With r²SCAN, we obtain for a Ga atom (bonded to 4 O; 3.21 Å from the defect) at an O vacancy holding one H (charge +1; as H on metal; the missing O was bonded to 1 Ga and 3 Zn; nearest metals Zn at 1.7 Å, Zn at 1.8 Å, Zn at 2.6 Å, Ga at 3.2 Å and Ga at 3.2 Å) in amorphous ternary oxide containing gallium and zinc in a mole ratio of 1 to 1 (remark: not checked against measurements; a learned potential made the glass; includes a lasting rearrangement of the glass; without the cell's charged background, about 0.2 eV higher per unit of positive charge; with the core hole its sign may differ) a Ga 1s binding energy shift without final-state effects, relative to the Ga average in the defect-free film of 0.56 eV and an initial-state Ga 1s core-level binding energy shift relative to the same atom in the defect-free structure of 0.77 eV.

With PBEsol on r2SCAN geometries, we obtain for Ru-site Ir in amorphous Ru$_{70}$Ta$_{30}$ (mean over sites) (remark: not checked against measurements; a learned potential made the glass; sites were chosen for an easy hop of the host's atom) a binding energy with an adjacent ruthenium vacancy, positive when binding is favorable of 0.03 eV and an energy barrier for hopping into an adjacent Ru vacancy of 0.42 eV.

With scalar-relativistic r2SCAN, we obtain for an isolated pair of neutral P and Cu atoms (lowest electronic state found, spin-unrestricted) a N↑ − N↓ at 0.25 Å separation of 0.00, a N↑ − N↓ at 0.35 Å separation of 0.00, a N↑ − N↓ at 0.4 Å separation of 0.00, a N↑ − N↓ at 0.45 Å separation of 0.00, a N↑ − N↓ at 0.5 Å separation of 0.00 and a N↑ − N↓ at 0.7 Å separation of 0.00.

With LAK on r2SCAN geometries, we obtain for an O atom (bonded to 1 In and 2 Zn; 2.68 Å from the defect) at an O vacancy holding two H (charge 0; as two H on metals; the missing O was bonded to 1 In, 1 Ga and 1 Zn; nearest metals Ga at 1.7 Å, Zn at 1.8 Å, In at 2.7 Å, Zn at 2.8 Å and In at 3.5 Å) in low-density amorphous InGaZnO$_{4}$ (5.24 g/cm³) (remark: such values missed their lab check; a learned potential made the glass) a ¹⁷O quadrupole coupling constant (C_Q) of 4.54 MHz.

Calculations on the gas-phase dissociative ionization e⁻ + SbCl2(SMe) → SbCl(SMe) + Cl⁺ + 2 e⁻ with ωB97M-V//ωB97X-D3(BJ) (remark: not checked against measurements) yield an E$_{th}$ (thermochemical, 0 K) of 16.37 eV.

With rev-vdW-DF2 on r2SCAN+rVV10 geometries, we obtain for Zr single atom + V_S(top) + V_S(bottom), same column, in free-standing 1H-MoS$_{2}$ monolayer (remark: not checked against measurements) a through-sheet diffusion barrier from where the atom lands of 4.04 eV.

With r2SCAN+rVV10, we obtain for Mo_6 on TiN(111) with the next N plane completely substituted by NH groups (lowest flat-lying form) (remark: an idealized termination) a shortest Mo-Mo distance in the cluster of 2.14 Å, a shortest bond length to surface N of 2.07 Å, a cluster net charge from Bader analysis of 1.97 e, a Hirshfeld-partitioned net spin moment on the supported cluster of 0.7 μB and a cluster adhesion energy referenced to the unrelaxed gas-phase cluster in its supported shape (positive means bound) of 3.97 eV.

Calculations on C on N's site next to C on N's site in beta-Si3N4 (P63/m) (charge -1, spin 1/2, on the N site with 3 Si at a mean 1.73 Å and the N site with 3 Si at a mean 1.73 Å, about C3h symmetry, nucleus: N with 3 Si at 1.74 Å, 3.0 Å from the atom with the most spin, mean of 2 alike) with HSE06 (remark: this charge is never the stable one) yield a ¹⁴N principal hyperfine coupling constant (smallest in magnitude) of 2.02 MHz, an intermediate-magnitude principal value of the ¹⁴N hyperfine tensor of 2.02 MHz, a largest-magnitude principal value of the ¹⁴N hyperfine tensor of 6.20 MHz and a core-polarization contribution to the ¹⁴N isotropic hyperfine coupling constant of -1.27 MHz.

With HSE06, we obtain for Sn on Hf's site in monoclinic HfO2 (P21/c) (in its lowest form at each charge) (remark: not checked against measurements) a (+1/0) charge transition level above the VBM of 0.18 eV, a rate of change with pressure of E$_{T}$ − E$_{V}$ for the (+1/0) level of -6 meV/GPa and a pressure derivative of the (+1/0) level depth below the conduction-band minimum of 6 meV/GPa.

With rev-vdW-DF2, we obtain for the decomposition SiH$_{2}$I* → SiHI* + H* over Ni-terminated δ-Ni$_{2}$Si(100), indexed with b < a < c (remark: not checked against measurements; a pose with a barely broken bond is lower) a Δ$_{r}$E for separately adsorbed species of 0.19 eV.

With r2SCAN on r2SCAN+rVV10 geometries, we obtain for a surface Rh atom (bonded to 9 Rh, and to Sn of the adsorbate; level with the adsorbate-free surface's top heavy atom) beside reacted Sn(NMe2)4 (split into C6H18N3Sn (on Rh) and C2H6N (on Rh)) on clean (111) surface of rhodium (coverage 1.01 per nm²) (remark: other products may be lower) a Bader atomic charge q(Rh) in the electronic ground state of -0.24 e and an atoms-in-molecules (AIM) charge on Rh with the core vacancy present and its charge counted of -0.32 e.

With HSE06-D3(BJ)//r2SCAN+rVV10, we obtain for the reaction O-HfCl3* + MeNH2 → O-HfCl2(NHMe)* + HCl (co-reactant's ligand exchange; following O-H* + HfCl4 → O-HfCl3* + HCl; the grafted Hf is bonded to one O and one OH of the surface) on hydroxylated α-cristobalite SiO$_{2}$(101) with 4.9 single silanols per nm² (1.63 nm² cell) (remark: not checked against measurements) an energy of adsorption before reaction, with negative values for bound states of -1.33 eV, an energy of reaction between isolated reactants and isolated products of 0.88 eV, a reaction energy for the lowest-energy site found, between separated reactants and separated products of 0.77 eV, a ΔE$_{rxn}$ from the separated reactants to the adsorbed products, prior to desorption of 0.54 eV and an energy cost of desorbing the gaseous product from the surface of 0.34 eV.

Calculations on a freestanding Hf$_{0.5}$Zr$_{0.5}$O$_{2}$ membrane with (100) faces and 8 cation layers, derived from the tetragonal P42/nmc polymorph (indexed on a 3.6 × 3.6 × 5.2 Å cell, Hf and Zr in alternate planes, with 2 H2O taken up on each face per 37 Å² cell) with one-shot HSE06 on r2SCAN+rVV10 orbitals and geometries (remark: the same calculation in r2SCAN+rVV10 missed its lab check; rough, as the bare film leaves this phase) yield a ΔE$_{ads}$ per H$_{2}$O vs. the bare slab (exothermic if negative) of -1.202 eV.

Calculations on non-defect Ga-O bond near the interface of a-InGa$_{3}$Zn$_{2}$O$_{8}$ covered by a-Al$_{2}$O$_{3}$ (0.9 Å into the amorphous InGa3Zn2O8 from interface 2, total charge 0, reaction: Ga-O + H2O → Ga-OH + H-O) with r2SCAN+rVV10 (remark: one path at one site in one model; the reactants have a lower arrangement; not checked against measurements) yield an E$_{a}$ (forward) of 0.18 eV and a ΔE$_{rxn}$ of -0.62 eV.

With ωB97M-V//PBE0-D3(BJ), we obtain for the gas-phase reaction SeBr2 + NH3 → SeBr(NH2) + HBr (remark: not checked against measurements) a 298 K reaction enthalpy of 27.2 kJ mol⁻¹, a ΔG (298 K, 1 bar) of 28 kJ mol⁻¹, a ΔG (500 K, 1 bar) of 28 kJ mol⁻¹ and a ΔG (700 K, 1 bar) of 28 kJ mol⁻¹.

With ωB97M-V//ωB97X-D3(BJ), we obtain for the gas-phase ion-pair formation e⁻ + tBuCl → tBu⁺ + Cl⁻ + e⁻ (parent molecule: tert-butyl chloride) (remark: not checked against measurements) an E$_{th}$ (thermochemical, 0 K) of 6.64 eV.

With LAK + Landauer transport, we obtain for the Σ3 (112) symmetric tilt grain boundary about the [1$\bar{1}$0] axis in CsCl-type NiAl, with S substituting for Al (4.98 solute atoms per nm²) (remark: the same calculation in r2SCAN missed its lab check on pure metals' clean boundaries; the solute changed the boundary's structure; may not be converged) a Δγ$_{GB}$ (specific resistance change from the clean GB) of 0.725 fΩ m², a resistance-area product of 1.03 fΩ m², a mean electron reflection probability of 51.9 % and a Landauer conductance per unit area of 0.5030 ×10¹⁵ S/m².

Calculations on the gas-phase reaction SnCl2 + H2O → SnCl(OH) + HCl with PBE0-D3(BJ)//ωB97M-V (remark: not checked against measurements; the saddle lies below the separated products; the barrier from the reactants' complex may be much higher) yield a single-step enthalpy barrier at 298 K from separated reactants of 23.8 kJ mol⁻¹.

With r²SCAN, we obtain for the $\mathrm{Cu_{Ti}}$ defect in cubic strontium titanium oxide a copper Bader net charge at a total defect charge of -1 of 1.49 e, a copper Bader net charge at a total defect charge of -2 of 1.27 e and a copper Bader net charge at a total defect charge of -3 of 0.94 e.

With r2SCAN+rVV10, we obtain for Gd in place of Hf at the 180° domain wall on (010) in polar orthorhombic (Pca21) Hf0.5Zr0.5O2 (with the tetragonal pattern reversed and the polar layers in register, which is locally Pbca, cations ordered in planes that alternate along c, charge -1, defect at (0, 0, 0) of the non-polar parent's cell, one defect per 53 Å² of wall, wall moving with oxygen crossing the cation plane) (remark: not checked against measurements) a ΔE‡ for motion of the undefected domain wall, same area of wall of 0.743 eV.

With HSE06 on r2SCAN+rVV10 geometries, we obtain for anatase TiO2 with 1 Be for Ti and 2 Sb for Ti in 8 formula units (lowest arrangement found, stress-free, space group P1) (remark: not checked against measurements) a calculated E$_{gap}$ of 3.84 eV.

Calculations on the gas-phase electron-impact dissociative ionization e + NHCl → NCl⁺ + H + 2e with PBE0-D3(BJ)//ωB97X-D3(BJ) (remark: not checked against measurements) yield an E$_{th}$ (thermochemical, 0 K) of 14.22 eV.

With harmonic transition-state theory on optB88-vdW//rev-vdW-DF2, we obtain for the reaction MoHCp2* → MoCp2* + H* on Mo/N-terminated β-Mo2N(001) (remark: the same calculation in rev-vdW-DF2 missed its lab check on barriers) a log10 k$_{fwd}$ (s⁻¹) at 200 °C of 10.0, a log10 k$_{fwd}$ (s⁻¹) at 300 °C of 10.5, a log10 k$_{fwd}$ (s⁻¹) at 400 °C of 10.8 and a log10 k$_{b}$ (s⁻¹ per site, unit coverages) at 300 °C of 9.4.

Calculations on a Zn atom (bonded to 4 O; 3.87 Å from the defect) at an O vacancy holding one H (charge +1; as H on metal; the missing O was bonded to 2 In and 2 Zn; nearest metals Zn at 1.8 Å, Zn at 2.3 Å, In at 2.5 Å, In at 2.6 Å and Zn at 2.8 Å) in amorphous ternary oxide containing indium and zinc in a mole ratio of 1 to 3 with LAK on r2SCAN geometries (remark: such values missed their lab check; a learned potential made the glass) yield a ⁶⁷Zn quadrupolar coupling constant C_Q of 17.0 MHz.

With RPBE on rescaled rev-vdW-DF2 geometries, we obtain for surface-bound atomic oxygen on ruthenium (10$\bar{1}$0) (1.4 O atoms/nm², most stable site) (remark: the same calculation in rev-vdW-DF2 missed its lab check on pure metals) an E$_{ads}$(O) vs. H$_{2}$O(g) − H$_{2}$(g) (exothermic if < 0) of -0.07 eV.

Calculations on a Cl atom (in Al2Cl5; bonded to 2 Al) of reacted Al2Cl6 (split into Al2Cl5 (on Cu) and Cl (on Cu)) on clean (111) surface of copper (coverage 1.14 per nm²) with RPBE ΔSCF on r2SCAN+rVV10 geometries (remark: its lab check passed, but had no case like this; other products may be lower) yield a Cl 2p3/2 core-level binding energy relative to E$_{F}$ (calibrated against one experimental peak) of 199.74 eV.

With r2SCAN+rVV10, we obtain for O-deficient t-ZrO$_{2}$ (P42/nmc) with 1.56% of O sites vacant and uncompensated (clamped to the polar phase's (001) plane at 0% biaxial strain, in its own lowest orientation, Zr32O63 cell) (remark: not checked against measurements) a shortest pseudocubic lattice parameter of 5.061 Å, an intermediate pseudo-cubic cell parameter of 5.074 Å and a longest pseudocubic lattice parameter of 5.270 Å.

Calculations on an O atom (of a hydroxyl; neighbours Ga at 1.89 Å (which has 4 O), Zn at 2.10 Å (4 O); H at 0.970 Å; 0.97 Å from the defect) at interstitial H (charge +1; as a hydroxyl; nearest metals Ga at 2.3 Å, Zn at 2.4 Å, Ga at 3.3 Å, Zn at 3.3 Å and Zn at 3.4 Å) in amorphous 1:3:2 indium-gallium-zinc oxide with r2SCAN with a full core hole (remark: such values missed their lab check; a learned potential made the glass) yield a change in oxygen K-edge X-ray absorption onset energy from that of the same atom without the defect of 1.63 eV and an O K-edge XAS centroid shift vs. the same atom in the defect-free structure of 0.63 eV.

With r²SCAN, we obtain for a Zn atom (bonded to 5 O; 2.65 Å from the defect) at an O vacancy holding one H (charge +1; as H on metal; the missing O was bonded to 1 Ga and 2 Zn; nearest metals Ga at 1.8 Å, Zn at 1.9 Å, Zn at 2.3 Å, Zn at 2.6 Å and Ga at 3.3 Å) in amorphous In-Ga-Zn oxide (In:Ga:Zn = 1:3:6) (remark: not checked against measurements; a learned potential made the glass; without the cell's charged background, about 0.2 eV higher per unit of positive charge; with the core hole its sign may differ) a Zn 1s binding energy shift without final-state effects, relative to the Zn average in the defect-free film of -0.16 eV and an initial-state Zn 1s core-level binding energy shift relative to the same atom in the defect-free structure of 0.28 eV.

Calculations on the initial uptake of tetrakis(ethylmethylamido)hafnium after the inhibitor butanal (100 Pa; a full layer wherever it stays) on bare Ru(0001) surface relative to amorphous SiO$_{2}$ with 4.1 OH nm⁻² (precursor at 10 Pa) with transition-state theory on r2SCAN+rVV10 (no better than guessing on published processes) (remark: this method missed its lab check on sticking probabilities; first steps on ideal surfaces, not a film's selectivity; one patch of a glass that a learned potential made; the slab has a lower form; this approach missed its lab check on selectivity; uptake on Ru(0001) may be too high; uptake on SiO2 may be too high) yield a log10 uptake rate on Ru(0001) minus log10 uptake rate on SiO$_{2}$ at 150 °C of -14.5, a log10 uptake rate on Ru(0001) minus log10 uptake rate on SiO$_{2}$ at 250 °C of -13.8 and a log10 uptake rate on Ru(0001) minus log10 uptake rate on SiO$_{2}$ at 350 °C of -13.3.

Calculations on the chlorine–lanthanum neutral-atom pair in isolation (lowest electronic state found, relative to the separate atoms) with scalar-relativistic ωB97M-V (remark: not checked against measurements) yield a V(r = 0.25 Å) of 9847.1 eV, a V(r = 0.3 Å) of 6443.6 eV, a V(r = 0.35 Å) of 4334.1 eV, a V(r = 0.4 Å) of 3040.2 eV, a V(r = 0.45 Å) of 2209.0 eV and a V(r = 0.5 Å) of 1649.0 eV.

Calculations on H$_{2}$(ads) → 2 H(ads) on Ir(111) covered with 2.9 CH$_{2}$CHCH$_{2}$ nm⁻² (1.03 nm² cell) with r2SCAN+rVV10//rev-vdW-DF2 (remark: the same calculation in rev-vdW-DF2 missed its lab check on clean surfaces' barriers; the saddle is mainly another motion than the bond's breaking; the clean surface's value is doubtful) yield a ΔΔE_TS (covered − clean, each vs. gas phase) of 0.03 eV.